LAK on r2SCAN geometries run on InGaZnO4 (amorphous, quench rate = 270 K/ps), O atom (bonded to 1 In, 1 Ga and 1 Zn; 2.80 Å from the defect) at interstitial H (charge -1; as H on metal; nearest metals Ga at 1.7 Å, Zn at 1.8 Å, Zn at 2.6 Å, In at 3.0 Å and Ga at 3.1 Å) (remark: such values missed their lab check; a learned potential made the glass; usually not the lowest form at this charge) finished: ¹⁷O quadrupole coupling C_Q (eQV_zz/h) = -3.19 MHz